| Compound | Case | Theory | Remark | Result |
|---|---|---|---|---|
| pristine W(110) | reaction [C6H5FN]* + MoCl5 → Cl* + [C6H5FN]MoCl4* at a full inhibitor layer of FC6H4NH2 (bound by FC6H4NH2 → C6H5NF* + ½ H2; 2.7 per nm²), lateral cell area: 1.48 nm² | rev-vdW-DF2//r2SCAN+rVV10 | not checked against measurements; from a constrained structure, not a true saddle | apparent activation energy relative to the separated reactants -0.41 eV |
| bare TiN(100) surface | reaction LaCp3 → La(C5H5)2* + C5H5* (LaCp3 = tris(cyclopentadienyl)lanthanum) at a full inhibitor layer of aniline (bound by aniline → C6H6N* + ½ H2; 4.5 per nm²), less one molecule per cell,, lateral cell area: 1.78 nm² | rev-vdW-DF2//r2SCAN+rVV10 | not checked against measurements; from a constrained structure, not a true saddle; its electronic state is in doubt; the inhibitors move aside, over an unknown barrier | apparent activation energy relative to the separated reactants 4.66 eV; barrier height measured from the adsorbed state 5.51 eV; ΔE_TS, inhibited minus uninhibited surface, each at its best site 5.19 eV |
| pristine Cu(111) | reaction HfCp(NMe2)3 → C11H22HfN3* + H* (by C-H scission; HfCp(NMe2)3 = (cyclopentadienyl)tris(dimethylamido)hafnium) at a full inhibitor layer of thiophene (bound by thiophene → C4H3S* + ½ H2; 4.7 per nm²), lateral cell area: 1.48 nm² | optB88-vdW//r2SCAN+rVV10 | not checked against measurements | apparent activation energy relative to the separated reactants 1.20 eV; barrier height measured from the adsorbed state 2.02 eV; ΔE_TS, inhibited minus uninhibited surface, each at its best site 1.73 eV |
| amorphous HfO2 with 6.7 OH/nm² | reaction O-H* + Hf(NMe2)4 → O-Hf(NMe2)3* + HNMe2 (Hf(NMe2)4 = tetrakis(dimethylamido)hafnium) at a full inhibitor layer of 1-octanethiol (bound by OctSH + OH* → C8H17S* + H2O; 4.2 per nm²), lateral cell area: 1.19 nm² | r2SCAN+rVV10 | not checked against measurements; from a constrained structure, not a true saddle; one patch of a glass that a learned potential made | apparent activation energy relative to the separated reactants 4.24 eV; barrier height measured from the adsorbed state 4.90 eV; ΔE_TS, inhibited minus uninhibited surface, each at its best site 6.29 eV |
| pristine Ru(0001) | reaction Ru(tmm)(CO)3 → C7H5O3Ru* + H* (by C-H scission; Ru(tmm)(CO)3 = tricarbonyl(trimethylenemethane)ruthenium) at a full inhibitor layer of acetone (bound by acetone → C3H5O* + ½ H2; 4.4 per nm²), lateral cell area: 1.57 nm² | rev-vdW-DF2//r2SCAN+rVV10 | not checked against measurements; an unconfirmed saddle; the inhibitors move aside, over an unknown barrier | apparent activation energy relative to the separated reactants 0.85 eV; barrier height measured from the adsorbed state 1.46 eV; ΔE_TS, inhibited minus uninhibited surface, each at its best site 3.89 eV |
| amorphous SiO2 with 4.1 OH/nm² | reaction RuCpEt(CO)2 → Ru(C5H5)Et(CO)* + CO (RuCpEt(CO)2 = dicarbonyl(cyclopentadienyl)(ethyl)ruthenium) at a full inhibitor layer of acetic acid (bound by AcOH + OH* → C2H3O2* + H2O; 3.4 per nm²), lateral cell area: 1.45 nm² | ωB97M-V//r2SCAN+rVV10 | not checked against measurements; an unconfirmed saddle; one patch of a glass that a learned potential made; the slab has a lower form | apparent activation energy relative to the separated reactants 1.27 eV; barrier height measured from the adsorbed state 2.06 eV; ΔE_TS, inhibited minus uninhibited surface, each at its best site 0.16 eV |
| amorphous Si3N4 with 4.3 NH2 and 4.3 NH per nm² | reaction [C9H21NO3Si]H* + HfCl4 → [C9H21NO3Si]HfCl3* + HCl at a full inhibitor layer of (3-aminopropyl)triethoxysilane (bound by APTES → SiC9H22NO3* + H*; 1.7 per nm²), 1.16 nm² cell | HSE06-D3(BJ)//r2SCAN+rVV10 | not checked against measurements; from a constrained structure, not a true saddle; its edge-sharing tetrahedra may be unusually reactive; one patch of a glass that a learned potential made; the products lie above the transition state; the reference layer relaxed to a lower form; the slab has a lower form | apparent activation energy relative to the separated reactants -0.32 eV |